DFT results

Task: estimate the PBE result for ordered GaP₀.₅Sb₀.₅ (112̄0) (R3̄m) (3.7 Å thick).
Answer: average distance from each atom to its closest neighbor 2.454 Å, geometric slab thickness excluding atomic radii 2.717 Å and minimum interatomic distance 2.377 Å

Q: What does PBEsol give for the (0001) surface of β-Ge3N4 (P63/m) (4.6 Å film)?
A: The average distance from each atom to its closest neighbor is 1.804 Å, the geometric slab thickness excluding atomic radii is 3.876 Å and the minimum interatomic distance is 1.750 Å.

Task: estimate the PBEsol result for a two-dimensional crystal of In₃Sb₃Se₄S₂Te₃.
Answer: average distance from each atom to its closest neighbor 2.762 Å, vertical distance between the top and bottom atoms 6.630 Å, cell length a 6.981 Å, b 11.98 Å, avg. distance from Se to its 3 NNs 2.789 Å and avg. distance from S to its 3 NNs 2.682 Å

Task: estimate the PBE result for ordered Cd₀.₅Zn₀.₅ (112̄0) (P6̄m2) (10.2 Å thick).
Answer: average distance from each atom to its closest neighbor 2.789 Å, geometric slab thickness excluding atomic radii 9.589 Å and minimum interatomic distance 2.672 Å

Task: estimate the PBE result for the (11-20) surface of ScAuGe (P63mc) (6.5 Å film).
Answer: average distance from each atom to its closest neighbor 2.682 Å, geometric slab thickness excluding atomic radii 5.043 Å and minimum interatomic distance 2.606 Å

Task: estimate the rev-vdW-DF2 result for a two-dimensional crystal of Ge₂BiSb₃Te₈ (Pm) (layer number N = 1).
Answer: average distance from each atom to its closest neighbor 2.974 Å, vertical distance between the top and bottom atoms 11.23 Å, cell length a 4.257 Å and b 7.374 Å

Q: What does rev-vdW-DF2 give for a two-dimensional crystal of Ge₂Al₂S₅ (P3̄m1) (N = 2 layers)?
A: The average distance from each atom to its closest neighbor is 2.519 Å, the vertical distance between the top and bottom atoms is 27.10 Å and the average interlayer distance d is 15.12 Å.

Q: What does PBEsol give for the (10-10) surface of ScInN2 (R-3m) (3.7 Å film)?
A: The average distance from each atom to its closest neighbor is 2.125 Å, the geometric slab thickness excluding atomic radii is 2.391 Å and the minimum interatomic distance is 2.052 Å.

Q: What does PBE give for WMoGe₂Si₂ (110) (P4mm) (7.0 Å thick)?
A: The average distance from each atom to its closest neighbor is 2.564 Å, the geometric slab thickness excluding atomic radii is 5.107 Å and the minimum interatomic distance is 2.503 Å.

Q: What does PBE give for Zr₂OsCu (110) (P4/mmm) (4.6 Å thick)?
A: The average distance from each atom to its closest neighbor is 2.655 Å, the geometric slab thickness excluding atomic radii is 2.365 Å and the minimum interatomic distance is 2.642 Å.

Q: What does rev-vdW-DF2 give for a two-dimensional crystal of indium(I) bromide (InBr) (Cmcm) (N = 3 layers)?
A: The average distance from each atom to its closest neighbor is 3.030 Å, the vertical distance between the top and bottom atoms is 15.91 Å and the average interlayer distance d is 6.181 Å.

Task: estimate the PBE result for Ge₂SiN₄ (010) (P2₁/m) (6.1 Å thick).
Answer: average distance from each atom to its closest neighbor 1.735 Å, geometric slab thickness excluding atomic radii 5.111 Å and minimum interatomic distance 1.632 Å

Task: estimate the PBEsol result for the (001) face of titanium monoboride (TiB) (Pnma) (4.5 Å thick).
Answer: average distance from each atom to its closest neighbor 1.959 Å, geometric slab thickness excluding atomic radii 3.311 Å and minimum interatomic distance 1.748 Å

Task: estimate the PBEsol result for L10 PtPd (101) (13.5 Å thick).
Answer: average distance from each atom to its closest neighbor 2.733 Å, geometric slab thickness excluding atomic radii 11.34 Å and minimum interatomic distance 2.713 Å

Task: estimate the r2SCAN result for LiCuS (112̄0) (P6₃/mmc) (9.7 Å thick).
Answer: average distance from each atom to its closest neighbor 2.293 Å, geometric slab thickness excluding atomic radii 8.468 Å and minimum interatomic distance 2.137 Å

Q: What does PBE give for a slab model of the (100) surface of TaTiSi₂ (thickness: approx. 7 Å, indexing: ordered cell, substitution: V for outermost Ti)?
A: The average distance from each atom to its closest neighbor is 2.536 Å, the vertical distance between the top and bottom atoms is 5.437 Å and the distance from a substituted site to the nearest host atom in the film is 2.426 Å.

Q: What does PBE give for RhCo₂ (010) (Immm) (7.2 Å thick)?
A: The average distance from each atom to its closest neighbor is 2.479 Å, the geometric slab thickness excluding atomic radii is 5.378 Å and the minimum interatomic distance is 2.454 Å.

Q: What does PBEsol give for Ir₄Pt (110) (I4/m) (12.9 Å thick)?
A: The average distance from each atom to its closest neighbor is 2.641 Å, the geometric slab thickness excluding atomic radii is 11.70 Å and the minimum interatomic distance is 2.588 Å.

Q: What does PBE give for PdNiGe₂ (010) (P2₁/m) (5.3 Å thick)?
A: The average distance from each atom to its closest neighbor is 2.372 Å, the geometric slab thickness excluding atomic radii is 3.471 Å and the minimum interatomic distance is 2.307 Å.

Task: estimate the PBE result for the (001) face of zinc metastannate (ZnSnO₃) (C2/m) (7.6 Å thick).
Answer: average distance from each atom to its closest neighbor 1.972 Å, geometric slab thickness excluding atomic radii 6.830 Å and minimum interatomic distance 1.890 Å

Q: What does PBE+D3(BJ) give for a two-dimensional crystal of Bi₅SbTe₉ (Cm) (N = 2 layers)?
A: The average distance from each atom to its closest neighbor is 3.068 Å, the vertical distance between the top and bottom atoms is 17.67 Å and the average interlayer distance d is 10.15 Å.

Q: What does LDA give for IrPtAu₂ (112̄0) (P6̄m2) (4.1 Å thick)?
A: The average distance from each atom to its closest neighbor is 2.586 Å, the geometric slab thickness excluding atomic radii is 2.798 Å and the minimum interatomic distance is 2.378 Å.

Task: estimate the PBE result for Ti₃CN₂ (101̄0) (P3̄m1) (10.5 Å thick).
Answer: average distance from each atom to its closest neighbor 2.024 Å, geometric slab thickness excluding atomic radii 9.240 Å and minimum interatomic distance 1.896 Å

Task: estimate the PBE+D3(BJ) result for a sheet of ZrTi3N4Cl4 (Cmm2) (1 layer).
Answer: average distance from each atom to its closest neighbor 2.165 Å, vertical distance between the top and bottom atoms 5.351 Å, cell length a 6.646 Å and b 7.942 Å